Simulation summary

| formula | symmetry | theory | Pd-site Vzz [×10²¹ V/m²] | palladium electric field gradient (EFG) asymmetry parameter | abs(CQ) for Pd [MHz] | highest nuclear quadrupole resonance frequency of palladium [MHz] |
|---|---|---|---|---|---|---|
| Sr4PdBi8 | Pmm2 | r²SCAN+rVV10 | -2.24 | 0.11 | 35.7 | 10.7 |